First-principles data

- In5Sn6 in C2/m: DFT-r2SCAN absorption cross section per particle volume (C_abs/V) for a small sphere immersed in water, 400 to 700 nm 6.6 μm²/μm³, absorption cross section per particle volume (C_abs/V) for a small sphere immersed in water, 700 to 1350 nm 1.9 μm²/μm³